a-SiO2 with a free-OH surface coverage of 1.4 groups/nm², etch step (*O)Si(OH)3 + H2O(g) → *OH + Si(OH)4(g) (H2O breaking the last Si-O back bond; once the site has reacted with 2 H2O), surface Si with pre-reaction bonds to O of 1.62, 1.63, 1.63 and 1.64 Å, of which the 1.64 Å one breaks, lateral cell area 1.45 nm²
functional: transition-state theory on r²SCAN+rVV10
remark: this method missed its lab check on barriers; a higher saddle may lie on the way; one patch of a glass that a learned potential made; one site of one small amorphous model; the barrier may be largely the molecule's release from another site; the products lie above the transition state; the surface is metastable, as it has a lower form
common logarithm of the rate in s⁻¹ per empty site for crossing the barrier from the gas at 1 Torr and 600 °C: -2.2
log₁₀[k(25 °C)/s⁻¹] for reaction from the adsorbed complex: -19.1
log₁₀[k(250 °C)/s⁻¹] for reaction from the adsorbed complex: -5.2
log₁₀[k(600 °C)/s⁻¹] for reaction from the adsorbed complex: 2.3

hydroxylated (010) surface of β-Ga2O3 with terminal and bridging OH densities of 5.8 and 5.8 nm⁻², respectively, reaction O-H* + GaI3 → O-GaI2* + HI (first ligand exchange), periodic surface cell, 1.37 nm²
functional: transition-state theory on ωB97M-V//r²SCAN+rVV10
remark: r2SCAN+rVV10 missed its lab check on barriers; a lower path may exist
lg(r/s⁻¹) per free surface site, gas → TS, 1 Torr, 400 °C: 1.7
lg(k/s⁻¹), adsorbed state → TS, at 100 °C: -6.9
lg(k/s⁻¹), adsorbed state → TS, at 200 °C: -2.8
lg(k/s⁻¹), adsorbed state → TS, at 300 °C: -0.1
lg(k/s⁻¹), adsorbed state → TS, at 400 °C: 1.8

bare (110) surface of rutile TiO2, etch step NF3(g) → 2 F (each on 1 Ti) + NF (on 1 O), with the surface's Ti-O parted (NF3 breaking its N-F bond), 1.15 nm^2 surface supercell
functional: transition-state theory on r²SCAN+rVV10
remark: not checked against measurements; sensitive to the slab's thickness
log10 of the pseudo-first-order rate constant in s⁻¹ per free site, from the gas at 1 Torr and 25 °C: -0.1
log10 of the pseudo-first-order rate constant in s⁻¹ per free site, from the gas at 1 Torr and 250 °C: 0.7
log10 of the pseudo-first-order rate constant in s⁻¹ per free site, from the gas at 1 Torr and 600 °C: 1.3
log10 of the rate coefficient in s⁻¹ for crossing the activation barrier from the adsorbed state, 25 °C: 3.6
log10 of the rate coefficient in s⁻¹ for crossing the activation barrier from the adsorbed state, 250 °C: 7.4
log10 of the rate coefficient in s⁻¹ for crossing the activation barrier from the adsorbed state, 600 °C: 9.5

bare monoclinic WO3(001), etch step SF4(g) → F (on 1 W) + SF3 (on 1 O) (SF4 breaking its S-F bond), 1.08 nm² cell
functional: transition-state theory on r²SCAN+rVV10
remark: not checked against measurements; a higher saddle may lie on the way
log10 of the pseudo-first-order rate constant in s⁻¹ per free site, from the gas at 1 Torr and 250 °C: -3.1
log10 of the pseudo-first-order rate constant in s⁻¹ per free site, from the gas at 1 Torr and 600 °C: -1.6
log10 of the rate coefficient in s⁻¹ for crossing the activation barrier from the adsorbed state, 25 °C: -9.6
log10 of the rate coefficient in s⁻¹ for crossing the activation barrier from the adsorbed state, 250 °C: -0.3
log10 of the rate coefficient in s⁻¹ for crossing the activation barrier from the adsorbed state, 600 °C: 4.7